{"compound": "monoclinic HfO2", "space_group": "P21/c", "system": "N on O's site next to Si on Hf's site, charge +2, spin 1/2, on the O site with 3 Hf at a mean 2.08 Å, about C1 symmetry, nucleus: Hf with 7 O at 2.03 to 2.28 Å, 4.37 Å from the atom with the most spin", "method": "r²SCAN on HSE06 geometries", "remark": "the isotropic part lacks core polarization", "isotropic hyperfine coupling constant of ¹⁷⁷Hf [MHz]": 6.32, "¹⁷⁷Hf anisotropic hyperfine parameter b (A∥ = a + 2b) [MHz]": 0.64}